First-principles data

CrFeBa2O8 (P21/m) / r2SCAN+U / density 4.62 g/cm³ / energy above competing phases 61 meV/atom